Compound  Space group  Theory  Result
AtBr7Cs2  I4/mmm, tetragonal  r2SCAN+rVV10  Cs 5p electron count per atom (filled states) 6.0; DOS-weighted average of E − E_VBM over occupied Cs 5p states -8.01 eV; At 6p electron count per atom (filled states) 4.0; Br 4p electron count per atom (filled states) 5.3; DOS-weighted average of E − E_VBM over occupied Br 4p states -2.20 eV
24R-CSi  -  DFT (r2SCAN)  Si 3p electron count per atom (filled states) 2.0; C 2p electron count per atom (filled states) 3.8; DOS-weighted average of E − E_VBM over occupied C 2p states -3.65 eV